First-principles data

| Compound | Case | Functional | Remark | Result |
|---|---|---|---|---|
| amorphous SiO2 with 4.1 OH per nm² | etch step (*O)2SiF2 + MeOH(g) → (*O)SiF2(OCH3) + *OH (MeOH breaking the Si-O back bond; once the site has reacted with 1 HF), at the Si that starts bonded to F at 1.57, F at 1.58, O at 1.59 and O at 1.61 Å, whose 1.61 Å bond breaks, 1.45 nm² cell | r2SCAN+rVV10 | not checked against measurements; one patch of a glass that a learned potential made; one site of one small amorphous model; the surface is metastable, as it has a lower form | adsorption energy before reaction (negative if bound) -0.86 eV; reaction energy (from the separated reactants to the product) -0.41 eV |
| biaxially strained H-covered Si(001)-(2×1), ε = −1.5% | reaction BH3(g) + H* → BH2* + H2(g) (exchange with a surface group; the two bonds swap partners) at a surface Si atom, cell cross-section 2.29 nm² parallel to the surface | ωB97M-V//r2SCAN+rVV10 with a CCSD(T) cluster correction | not checked against measurements | adsorption energy before reaction (negative if bound) -0.61 eV; reaction energy (from the separated reactants to the separated products) 0.11 eV; reaction energy (from the separated reactants to the adsorbed products, before desorption) 0.09 eV; desorption energy of the gaseous product 0.03 eV |